Within PBEsol on HSE06 geometries, B on Si's site next to B on Si's site in 3C-SiC (F-43m) (3C polytype, charge -1, spin 1/2, about Cs symmetry, nucleus: Si with 4 C at 1.87 to 1.90 Å, 1.87 Å from the atom with the most spin, mean of 2 alike) (remark: the isotropic part lacks core polarization) is found to have a ²⁹Si Fermi contact term of 20.2 MHz and an anisotropic HF interaction constant b for ²⁹Si (defined by A∥ = a + 2b) of 0.42 MHz. The Te–Bi complex (TeSi–BiSi) in Si-I (charge 0, spin 1/2, about C3v symmetry, nucleus: Si with 4 Si at 2.36 Å, 4.48 Å from the atom with the most spin, mean of 3 alike, the lower in isotropic coupling's size of 2 such) was studied in PBEsol on HSE06 geometries (remark: probably depends on the cell's size; the isotropic part lacks core polarization), where its ²⁹Si Fermi contact term equals -17.0 MHz and its anisotropic HF interaction constant b for ²⁹Si (defined by A∥ = a + 2b) equals -0.07 MHz.